DFT results

Formula, Case, Method, Remark, Result
reaction Ru(C2H5)Cp(CO)2* → Ru(CH3CH)Cp(CO)2* + H* on Ru(0001) precovered with 1.3 (Cp) per nm², A = 1.59 nm², rev-vdW-DF2, this method missed its lab check on clean surfaces' barriers, "activation energy from the adsorbed reactant 0.28 eV; E_TS − E(gas-phase reactant) -2.46 eV; transition-state destabilisation relative to the clean surface, both energies referenced to the gas (positive = less stable) 0.07 eV"
reaction Mo(CH2CHCH2)Cp(CO)* → Mo(CH2CHCH2)(Cp)* + CO* on Mo(321), -, rev-vdW-DF2, "this method missed its lab check; the barrier may be too low, as DFT didn't follow the whole path", activation energy from the adsorbed reactant 0.72 eV